Relaxed structures from a DFT study of the ligand transfer F* + SiI(CH3)3 → I* + SiF(CH3)3, which hands I to the added Al atom (originally bonded to 5 F) on α-AlF3(01-12) with one added AlF3 unit

They can include metastable forms and reference structures, such as a clean host or a free molecule. Learned potentials proposed many of the starting structures, and made any amorphous part.

A slab (Al49C3F147H9ISi), relaxed in r2SCAN+rVV10 with the first 56 atoms held:
210
Lattice="13.872 0 0 0.5614 13.8607 0 0 0 30" pbc="T T F"
F 6.68 0.451 6
F 13.616 0.451 6.001
F 3.353 3.916 6
F 10.285 3.914 6.001
F 6.958 7.379 6.001
F 13.898 7.383 6
F 3.633 10.847 6
F 10.57 10.849 6
F 1.965 0.369 7.363
F 8.901 0.369 7.363
F 3.991 1.794 7.396
F 10.927 1.794 7.397
F 5.574 3.834 7.363
F 12.509 3.834 7.362
F 0.663 5.26 7.395
F 7.6 5.259 7.396
F 2.246 7.3 7.363
F 9.181 7.299 7.362
F 4.272 8.725 7.396
F 11.207 8.725 7.395
F 5.854 10.765 7.363
F 12.791 10.765 7.363
F 0.944 12.19 7.396
F 7.88 12.19 7.396
Al 0.153 0.141 7.579
Al 7.089 0.141 7.579
Al 3.762 3.606 7.579
Al 10.697 3.606 7.58
Al 0.434 7.072 7.579
Al 7.37 7.071 7.579
Al 4.042 10.536 7.579
Al 10.978 10.537 7.579
Al 3.605 0.18 7.966
Al 10.541 0.18 7.967
Al 0.277 3.646 7.966
Al 7.214 3.645 7.967
Al 3.886 7.111 7.966
Al 10.822 7.111 7.965
Al 0.559 10.576 7.966
Al 7.494 10.576 7.966
F 6.93 1.913 8.076
F 13.866 1.913 8.076
F 2.002 3.298 8.083
F 8.938 3.297 8.086
F 3.603 5.378 8.076
F 10.539 5.378 8.075
F 5.611 6.763 8.085
F 12.546 6.763 8.082
F 7.211 8.843 8.075
F 14.147 8.843 8.077
F 2.283 10.227 8.084
F 9.219 10.228 8.083
F 3.883 12.308 8.076
F 10.819 12.308 8.077
F 5.891 13.693 8.084
F 12.827 13.693 8.084
F 11.078 3.341 9.422
F 0.808 6.798 9.419
F 7.749 6.805 9.424
F 4.41 10.269 9.43
F 11.347 10.271 9.42
F 8.046 13.728 9.413
F 4.125 3.36 9.457
F 1.078 13.755 9.456
F 3.268 0.622 9.595
F 10.243 0.607 9.62
F 6.903 4.072 9.615
F 13.859 4.056 9.623
F 3.574 7.513 9.619
F 10.502 7.534 9.614
F 7.187 11.001 9.614
F 14.118 11.008 9.609
F 5.468 0.602 10.809
F 12.399 0.606 10.936
F 0.674 2.012 10.934
F 7.619 2.015 10.875
F 2.14 4.068 10.947
F 9.069 4.07 10.871
F 4.278 5.474 10.946
F 11.208 5.485 10.884
F 5.737 7.523 10.877
F 12.665 7.531 10.875
F 0.938 8.941 10.852
F 7.891 8.946 10.891
F 2.411 10.99 10.914
F 9.339 11 10.886
F 4.561 12.402 10.86
F 11.486 12.415 10.884
Al 7.211 0.278 11.122
Al 10.819 3.743 11.138
Al 0.548 7.206 11.133
Al 7.486 7.206 11.14
Al 11.09 10.675 11.134
Al 0.28 0.273 11.213
Al 3.889 3.736 11.214
Al 4.164 10.664 11.163
Al 3.75 0.277 11.281
Al 7.359 3.745 11.345
Al 10.954 7.214 11.349
Al 0.685 10.67 11.332
Al 10.682 0.284 11.359
Al 0.418 3.745 11.366
Al 4.02 7.207 11.357
Al 7.628 10.677 11.352
F 3.505 2.022 11.616
F 10.421 2.048 11.618
F 5.621 3.399 11.617
F 12.53 3.426 11.61
F 7.106 5.507 11.621
F 14.026 5.513 11.608
F 2.263 6.889 11.617
F 9.201 6.887 11.616
F 3.768 8.963 11.606
F 10.697 8.976 11.612
F 5.889 10.334 11.596
F 12.799 10.345 11.587
F 7.375 12.445 11.61
F 14.311 12.424 11.616
F 2.579 13.795 11.611
F 9.483 13.819 11.612
F 6.884 0.746 12.865
F 10.51 4.21 12.877
F 7.174 7.674 12.882
F 14.105 7.673 12.868
F 3.935 11.081 12.908
F 10.787 11.136 12.875
F 4.252 0.014 12.964
F 13.891 0.694 12.964
F 3.642 4.13 12.981
F 1.008 10.334 13.037
F 11.047 0.006 13.08
F 0.778 3.5 13.084
F 7.777 3.468 13.062
F 11.333 6.947 13.073
F 4.418 6.975 13.077
F 7.994 10.423 13.085
F 2.187 0.735 14.287
F 1.223 12.488 14.273
F 9.048 0.653 14.419
F 4.311 2.113 14.443
F 11.205 2.148 14.425
F 5.774 4.144 14.37
F 12.653 4.122 14.449
F 0.941 5.627 14.433
F 7.894 5.623 14.432
F 2.384 7.617 14.422
F 9.323 7.591 14.436
F 4.602 9.072 14.445
F 11.473 9.078 14.425
F 8.146 12.555 14.433
Al 7.314 0.427 14.508
Al 10.918 3.882 14.523
Al 0.643 7.358 14.516
Al 7.581 7.359 14.528
Al 11.18 10.815 14.525
F 12.919 11.042 14.457
F 6.005 11.095 14.492
Al 4.265 10.797 14.631
Al 0.44 0.359 14.685
Al 3.907 0.411 14.681
Al 4.039 3.886 14.717
Al 0.818 10.791 14.846
Al 10.833 0.396 14.913
Al 0.554 3.858 14.907
Al 7.497 3.872 14.882
Al 11.091 7.33 14.913
Al 4.153 7.357 14.898
F 2.582 10.419 14.938
Al 7.762 10.805 14.932
F 4.009 12.554 14.886
F 5.656 0.092 15.097
F 12.604 0.06 15.098
F 0.239 2.076 15.126
F 7.158 2.063 15.128
F 2.333 3.543 15.082
F 9.289 3.549 15.096
F 10.766 5.531 15.128
F 3.817 5.6 15.097
F 5.966 7.016 15.125
F 12.885 7.015 15.089
F 0.475 8.995 15.138
F 7.439 9.006 15.143
F 9.557 10.479 15.09
F 11.037 12.457 15.133
F 1.624 13.783 16.388
F 3.537 0.573 16.464
F 10.509 0.807 16.496
F 4.454 3.566 16.49
F 7.235 4.249 16.494
F 0.287 4.29 16.502
F 10.811 7.734 16.504
F 3.866 7.763 16.5
F 0.658 11.231 16.454
F 7.544 11.222 16.531
Al 2.99 13.396 17.398
I 4.129 11.137 17.614
H 4.553 6.243 17.984
H 2.066 4.28 18.105
Si 4.481 3.788 18.206
H 6.181 5.551 18.163
H 6.591 2.557 18.321
H 5.211 1.44 18.437
H 2.343 2.582 18.515
C 5.144 5.477 18.49
C 5.593 2.417 18.739
C 2.71 3.598 18.665
F 2.202 0.239 18.857
H 5.105 5.689 19.563
H 2.588 3.826 19.727
H 5.68 2.408 19.828

A slab (Al49F146I), relaxed in r2SCAN+rVV10 with the first 56 atoms held:
196
Lattice="13.872 0 0 0.5614 13.8607 0 0 0 30" pbc="T T F"
F 6.68 0.451 6
F 13.616 0.451 6.001
F 3.353 3.916 6
F 10.285 3.914 6.001
F 6.958 7.379 6.001
F 13.898 7.383 6
F 3.633 10.847 6
F 10.57 10.849 6
F 1.965 0.369 7.363
F 8.901 0.369 7.363
F 3.991 1.794 7.396
F 10.927 1.794 7.397
F 5.574 3.834 7.363
F 12.509 3.834 7.362
F 0.663 5.26 7.395
F 7.6 5.259 7.396
F 2.246 7.3 7.363
F 9.181 7.299 7.362
F 4.272 8.725 7.396
F 11.207 8.725 7.395
F 5.854 10.765 7.363
F 12.791 10.765 7.363
F 0.944 12.19 7.396
F 7.88 12.19 7.396
Al 0.153 0.141 7.579
Al 7.089 0.141 7.579
Al 3.762 3.606 7.579
Al 10.697 3.606 7.58
Al 0.434 7.072 7.579
Al 7.37 7.071 7.579
Al 4.042 10.536 7.579
Al 10.978 10.537 7.579
Al 3.605 0.18 7.966
Al 10.541 0.18 7.967
Al 0.277 3.646 7.966
Al 7.214 3.645 7.967
Al 3.886 7.111 7.966
Al 10.822 7.111 7.965
Al 0.559 10.576 7.966
Al 7.494 10.576 7.966
F 6.93 1.913 8.076
F 13.866 1.913 8.076
F 2.002 3.298 8.083
F 8.938 3.297 8.086
F 3.603 5.378 8.076
F 10.539 5.378 8.075
F 5.611 6.763 8.085
F 12.546 6.763 8.082
F 7.211 8.843 8.075
F 14.147 8.843 8.077
F 2.283 10.227 8.084
F 9.219 10.228 8.083
F 3.883 12.308 8.076
F 10.819 12.308 8.077
F 5.891 13.693 8.084
F 12.827 13.693 8.084
F 4.135 3.343 9.42
F 11.072 3.347 9.424
F 0.807 6.81 9.428
F 7.751 6.799 9.424
F 4.403 10.282 9.442
F 11.342 10.273 9.42
F 8.029 13.731 9.422
F 1.078 13.758 9.452
F 3.278 0.582 9.61
F 10.229 0.612 9.614
F 6.892 4.064 9.615
F 13.836 4.066 9.617
F 3.577 7.502 9.621
F 10.513 7.54 9.616
F 7.218 11 9.617
F 14.15 11.014 9.609
F 5.453 0.592 10.845
F 12.387 0.612 10.919
F 0.662 2.024 10.925
F 7.593 2.007 10.892
F 2.123 4.08 10.888
F 9.052 4.063 10.868
F 4.273 5.455 10.919
F 11.209 5.49 10.881
F 5.743 7.502 10.883
F 12.676 7.547 10.895
F 0.965 8.947 10.875
F 7.923 8.934 10.882
F 9.365 11.012 10.926
F 4.567 12.398 10.944
F 11.489 12.421 10.88
F 2.423 10.983 10.985
Al 7.196 0.265 11.139
Al 3.869 3.725 11.141
Al 10.805 3.752 11.141
Al 0.557 7.216 11.15
Al 7.496 7.2 11.142
Al 11.108 10.678 11.142
Al 0.268 0.284 11.201
Al 4.191 10.639 11.189
Al 3.739 0.275 11.329
Al 10.668 0.293 11.348
Al 7.343 3.736 11.348
Al 0.69 10.677 11.335
Al 0.403 3.759 11.356
Al 4.027 7.184 11.363
Al 10.961 7.219 11.352
Al 7.653 10.663 11.358
F 12.812 10.325 11.54
F 3.468 2.036 11.566
F 10.41 2.057 11.609
F 5.59 3.403 11.607
F 12.518 3.437 11.616
F 7.104 5.498 11.621
F 14.019 5.527 11.611
F 2.267 6.872 11.622
F 9.211 6.876 11.619
F 3.781 8.929 11.606
F 10.699 8.981 11.623
F 5.925 10.289 11.569
F 7.374 12.427 11.62
F 14.302 12.431 11.611
F 2.562 13.801 11.625
F 9.471 13.819 11.605
F 6.859 0.719 12.888
F 13.864 0.713 12.941
F 3.564 4.087 12.916
F 10.466 4.23 12.874
F 7.181 7.669 12.878
F 14.139 7.707 12.901
F 4.023 10.981 12.919
F 10.938 11.146 12.91
F 4.207 0.18 13.048
F 11.011 0.032 13.065
F 7.73 3.448 13.07
F 0.795 3.534 13.068
F 4.409 6.881 13.083
F 11.36 6.941 13.073
F 0.871 10.361 13.078
F 8.058 10.402 13.08
F 2.134 0.755 14.32
F 1.173 12.506 14.27
F 9.002 0.662 14.408
F 11.161 2.182 14.421
F 5.686 4.027 14.371
F 12.616 4.169 14.371
F 7.874 5.591 14.385
F 0.928 5.652 14.42
F 2.416 7.579 14.446
F 9.341 7.565 14.408
F 4.664 8.979 14.42
F 11.548 9.095 14.361
F 6.076 11.057 14.438
Al 7.262 0.405 14.541
Al 10.883 3.916 14.524
Al 7.598 7.331 14.522
F 8.142 12.546 14.453
Al 3.944 3.862 14.585
Al 0.674 7.389 14.555
Al 11.235 10.818 14.583
Al 0.371 0.425 14.67
Al 4.352 10.711 14.677
F 3.958 12.471 14.745
Al 3.809 0.339 14.839
F 2.617 10.325 14.786
Al 10.772 0.427 14.895
F 4.204 2.118 14.87
Al 0.493 3.907 14.895
Al 7.458 3.853 14.893
Al 4.193 7.297 14.926
Al 11.111 7.355 14.897
Al 0.923 10.812 14.863
Al 7.804 10.774 14.929
F 12.985 11.036 14.908
F 12.536 0.09 15.035
F 7.128 2.045 15.148
F 0.159 2.144 15.063
F 2.295 3.595 15.12
F 9.257 3.579 15.113
F 5.992 6.962 15.121
F 12.911 7.069 15.112
F 7.47 8.974 15.139
F 9.607 10.446 15.085
F 11.016 12.476 15.107
F 5.6 0.068 15.152
F 3.866 5.502 15.157
F 10.772 5.561 15.152
F 0.564 9.036 15.252
F 0.841 0.031 16.348
F 3.263 0.149 16.546
F 10.465 0.817 16.483
F 0.189 4.34 16.474
F 7.116 4.287 16.462
F 3.885 7.666 16.518
F 10.824 7.84 16.462
F 7.615 11.178 16.53
F 1.294 11.463 16.507
Al 2.518 12.767 17.186
I 4.383 10.882 17.388
F 2.188 13.075 18.756
